Q: What does DFT (PBEsol) give for AgAl6 (space group R-3m)?
A: The cell volume per atom is 16.2 A^3/atom.

Q: What does SevenNet-l3i5 (machine-learned potential) give for Hf3TiZr8N4 (space group C2/m)?
A: The cell volume per atom is 17.8 A^3/atom.

Q: What does DFT (PBEsol) give for Zr3Se (space group I-4)?
A: The cell volume per atom is 20.0 A^3/atom.

Task: estimate the MACE-MPA-0 (machine-learned potential) result for Hf3Nb3SnSi (space group R-3).
Answer: cell volume per atom 18.8 A^3/atom

Task: estimate the DFT (r2SCAN) result for CoNiB2 (space group C2/m).
Answer: cell volume per atom 7.8 A^3/atom

Task: estimate the rev-vdW-DF2 result for Hf2Zr2Se3STe4 (space group Cm).
Answer: cell volume per atom 26.9 A^3/atom

Task: estimate the DFT (PBEsol) result for MgPb2Sn2Te5 (space group Cm).
Answer: cell volume per atom 31.0 A^3/atom

Q: What does hybrid DFT (HSE06) give for BaLaSi2 (space group Cmcm)?
A: The cell volume per atom is 29.0 A^3/atom.